{"compound": "GaCl3 adsorbed on α-cristobalite SiO2(101) with 4.9 single silanols per nm²", "system": "coverage 0.61 per nm², intact", "method": "HSE06-D3//r2SCAN+rVV10", "remark": "the same calculation in r2SCAN+rVV10 missed its lab check; counts from the monomer, though the vapour can be largely dimers", "ΔE_ads (negative means binding) [eV]": -1.33}
{"compound": "amorphous InGaZnO4 (a-InGaZnO4)", "system": "O atom (bonded to 3 In and 1 Zn; 2.73 Å from the defect) at an O vacancy (charge +2; the missing O was bonded to 2 In and 2 Zn; nearest metals Zn at 2.2 Å, In at 2.4 Å, In at 2.4 Å, Ga at 3.0 Å and Zn at 3.5 Å)", "method": "r²SCAN", "remark": "not checked against measurements; a learned potential made the glass; includes a lasting rearrangement of the glass; without the cell's charged background, about 0.2 eV higher per unit of positive charge; with the core hole its sign may differ", "ΔE_B(O 1s, initial state) with respect to the pristine-film O average [eV]": 0.02, "initial-state contribution to the O 1s binding energy shift, referenced to the same atom with no defect present [eV]": 0.19}